Task: estimate the r2SCAN+D3(BJ) result for In4TeSe2S (space group Pm).
Answer: lattice constant a 7.018 Å, lattice constant b 4.066 Å and lattice constant c 17.11 Å

Task: estimate the PBEsol+D3(BJ) result for a (0 1 0)-oriented surface of orthorhombic MgCdZnSe3 (space group Imm2) (8.3 Å slab).
Answer: ionization energy 5.86 eV

Task: estimate the HSE06+D3 result for HfPt2S2Se4 (space group C2/m).
Answer: volume 22.1 Å³/atom

Task: estimate the MACE-MPA-0 (machine-learned potential) result for monoclinic Sr3In4Ga2 (space group C2/m) (remark: without LO-TO splitting).
Answer: highest zone-center phonon frequency 156 cm-1

Task: estimate the DFT (PBEsol) result for CeSF (space group P4/nmm).
Answer: spin polarisation near the Fermi level 95.85 % and largest spin moment on one atom 0.830 μB

Task: estimate the PET-OMat-S (machine-learned potential) result for a substitutional Sb impurity at the As site (site 2 of 2) in rhombohedral Y8GeAs4S3 (space group R-3m) (substitution level 1/8).
Answer: substitution energy 1.21 eV

Q: What does MS-B86bl give for a (1 1 0)-oriented surface of tetragonal MnAgAl2 (space group P4/mmm) (7.9 Å slab)?
A: The density of states within about 0.2 eV of the Fermi level is 0.386 states/eV per atom and the largest spin moment on one atom is 3.626 μB.

Q: What does HSE06 hybrid DFT give for a neutral Zr-on-Ni antisite in monoclinic Zr2NiS4 (space group Cm) (35-atom supercell, elemental reference states)?
A: The formation energy is 0.25 eV.

Task: estimate the PET-OMat-S (machine-learned potential) result for Sc3PdAg2 (space group P4/mmm).
Answer: shear modulus (Hill average) 27.48 GPa, Young's modulus (Hill average) 74.51 GPa, elastic constant C11 107.0 GPa, elastic constant C12 74.62 GPa, elastic constant C13 76.97 GPa and elastic constant C33 104.0 GPa

Q: What does r2SCAN meta-GGA give for Cr substituting for Al in Al6Ge5 (space group R-3c) (1 in 24)?
A: The substitution energy is 1.00 eV.

Q: What does HSE06 hybrid DFT give for a sheet of monoclinic MoVPt2Se8 (space group P2) (1 layer thick) (remark: doubtful)?
A: The largest spin moment on one atom is 1.755 μB.

Q: What does PET-OMAD-S (machine-learned potential) give for tetragonal TaRu2 (space group I4_1/amd)?
A: The volume is 14.7 Å³/atom.

Q: What does DFT-LDA give for tetragonal W2Cr4GeSi (space group P4/mmm)?
A: The net magnetic moment is 0.24 μB/atom.

Q: What does DFT (PBEsol) give for AgZn2AlS4 (space group I-42m)?
A: The calculated widest gap near the Fermi level is 1.815 eV and the calculated gap between filled and empty levels is 1.815 eV.

Q: What does DFT (PBEsol) give for monoclinic ordered Hg0.5Zn0.5S (space group Cm)?
A: The calculated smallest direct gap is 0.480 eV.

Q: What does AM05 give for monoclinic AlIn3Ga2Te6 (space group Cm) (remark: doubtful: it includes the strain energy of another functional's geometry)?
A: The energy of mixing from In2GaTe3 and Al2GaTe3 in the C2/m structure is -1.330 meV/atom.

Q: What does OFR2 give for a neutral Li vacancy defect in tetragonal LiCuAl2Se4 (space group I-4) (64-atom supercell, elemental reference states) (remark: doubtful: it includes the strain energy of another functional's geometry)?
A: The formation energy is 2.69 eV.

Q: What does r2SCAN+rVV10 give for a (1 1 0)-oriented surface of tetragonal RhNi2Al3 (space group P4/mmm) (12.3 Å slab)?
A: The density of states within about 0.2 eV of the Fermi level is 0.450 states/eV per atom.

Task: estimate the r2SCAN meta-GGA result for orthorhombic Ta3MoSi2 (space group Fmm2).
Answer: formation energy -0.53 eV/atom

Task: estimate the HSE06 hybrid DFT result for a neutral La vacancy defect in tetragonal La2AgCu4Ge3 (space group P-4m2) (30-atom supercell, elemental reference states) (remark: doubtful: it includes the strain energy of another functional's geometry).
Answer: formation energy 4.69 eV

Q: What does HSE06 hybrid DFT give for a neutral S vacancy defect (site 8 of 8) in monoclinic MgCd4Zn3S8 (space group Cm) (32-atom host supercell)?
A: The calculated widest gap near the Fermi level is 2.140 eV and the calculated gap between filled and empty levels is 2.140 eV.

Task: estimate the r2SCAN meta-GGA result for hexagonal Zr6IrTe2 (space group P-62m).
Answer: lattice constant a 7.821 Å, lattice constant c 3.705 Å, density 8.416 g/cm³, mean distance to the nearest neighbour 2.860 Å and mean distance from Te to its 9 nearest neighbours 3.006 Å

Task: estimate the r2SCAN meta-GGA result for a neutral Se vacancy in a sheet of Ni5SiSe2 (32-atom cell) (remark: doubtful).
Answer: work function 4.95 eV

Task: estimate the LDA (VWN) result for Fe substituting for Co (site 1 of 3) in Co2Pt3Ni (space group P4/mmm) (25% Fe).
Answer: density of states within about 0.4 eV of the Fermi level 1.308 states/eV per atom, spin polarisation near the Fermi level -36.90 %, net spin moment of the cell 11.55 μB and largest spin moment on one atom 2.873 μB

Q: What does PET-OMat-S (machine-learned potential) give for orthorhombic Hf6ReW2Pt3 (space group Cmmm)?
A: The formation energy is -0.62 eV/atom.

Q: What does r2SCAN+rVV10 give for a neutral Ni-on-Sb antisite (next to 3 Ni and 1 Sb) in Ni3AuSb8 (space group R-3) (48-atom cell)?
A: The density of states within about 0.4 eV of the Fermi level is 0.405 states/eV per atom.

Q: What does BLYP give for neutral interstitial O in tetragonal WGeSi (space group I4mm) (36-atom supercell, elemental reference states) (remark: doubtful: it includes the strain energy of another functional's geometry)?
A: The formation energy is 1.90 eV.

Task: estimate the r2SCAN meta-GGA result for a substitutional Bi impurity at the Sn site (site 2 of 2) in orthorhombic Mn2CoSn3 (space group Cmmm) (substitution level 1/18).
Answer: density of states within about 0.4 eV of the Fermi level 0.527 states/eV per atom, spin polarisation near the Fermi level -13.12 %, net spin moment of the cell 49.72 μB and largest spin moment on one atom 3.638 μB

Task: estimate the r2SCAN meta-GGA result for a substitutional Cu impurity at the Au site in hexagonal SrAu3Ag2 (space group P6/mmm) (substitution level 1/18).
Answer: density of states within about 0.4 eV of the Fermi level 0.365 states/eV per atom

Task: estimate the DFT (PBEsol) result for a substitutional Sc impurity at the Zr site (next to 6 S) in trigonal Hf3Zr2S6Se4 (space group P3m1) (substitution level 1/6) (remark: doubtful: it includes the strain energy of another functional's geometry).
Answer: substitution energy 0.43 eV

Q: What does PET-OMat-S (machine-learned potential) give for orthorhombic Y3Ag2PdSi2Ge (space group Amm2)?
A: The transverse speed of sound in a polycrystal is 2.646 km/s and the elastic Debye temperature is 323.2 K.

Q: What does DFT (PBEsol) give for tetragonal rubidium calcium fluoride (space group P4/mbm)?
A: The lowest optical phonon at the zone centre (negative if imaginary) is 38.91 cm⁻¹.